HSE06 on r²SCAN geometries predicts that a Zn atom (neighbours O at 1.92, 1.95, 1.95 and 2.05 Å; nearest metal Ga at 3.06 Å; 5.05 Å from the defect) at an O vacancy holding one H (charge 0; as H on metal; the missing O was bonded to 4 Zn; nearest metals Zn at 2.0 Å, Zn at 2.0 Å, Zn at 2.1 Å, Zn at 2.3 Å and Zn at 3.5 Å) in amorphous Ga-Zn oxide (Ga:Zn = 1:5) (remark: not checked against measurements; a learned potential made the glass; it may ionize in a larger cell; the isotropic part lacks core polarization; this form is never the stable one in HSE06) has a zinc-67 isotropic hyperfine constant of 13.2 MHz, a principal ⁶⁷Zn HFCC (smallest in magnitude) of 12.4 MHz, an intermediate-magnitude principal value of the ⁶⁷Zn hyperfine tensor of 12.8 MHz and a ⁶⁷Zn hyperfine tensor eigenvalue of greatest magnitude of 14.4 MHz.